Calculated properties

compound; case; functional; remark; log10 of the first-order rate constant in s⁻¹ for barrier crossing from the adsorbed state at 100 °C; log10 of the first-order rate constant in s⁻¹ for barrier crossing from the adsorbed state at 200 °C; log10 of the first-order rate constant in s⁻¹ for barrier crossing from the adsorbed state at 300 °C; log10 of the first-order rate constant in s⁻¹ for barrier crossing from the adsorbed state at 400 °C
α-cristobalite SiO2(101) with a single-silanol density of 4.9 nm⁻²; reaction O-H* + SiMe(OMe)3 + H2O → O-SiMe(OMe)2* + MeOH + H2O (first ligand exchange), lateral cell size 1.63 nm²; transition-state theory on HSE06-D3(BJ)//r2SCAN+rVV10 with a CCSD(T) cluster correction; r2SCAN+rVV10 missed its lab check on barriers; -7.6; -3.7; -1.2; 0.6